DFT results

A hydrogen–vacancy defect pair (Hᵢ–v_In) in InP (q = -1, S = 1/2, approximate Cs symmetry) was studied in PBEsol on HSE06 geometries, where its sum of H atomic spin populations equals 0.01 electrons, its sum of In atomic spin populations equals 0.06 electrons and its sum of P atomic spin populations equals 0.93 electrons.
A hydrogen–indium defect pair (Hᵢ–In_Sn) in rutile SnO₂ (q = +1, S = 1/2, approximately C1 symmetry) was studied in r2SCAN on HSE06 geometries, where its sum of H atomic spin populations equals 0.00 electrons, its sum of In atomic spin populations equals -0.01 electrons, its sum of O atomic spin populations equals 1.03 electrons and its sum of Sn atomic spin populations equals -0.03 electrons.
A hydrogen–hydrogen defect pair (Hᵢ–Hᵢ) in cubic Y₂O₃ (q = +1, S = 1/2, approximately C1 symmetry) was studied in DD-PBE0 on HSE06 geometries (remark: this charge is never the stable one), where its sum of H atomic spin populations equals 0.61 electrons, its sum of O atomic spin populations equals 0.39 electrons and its sum of Y atomic spin populations equals 0.00 electrons.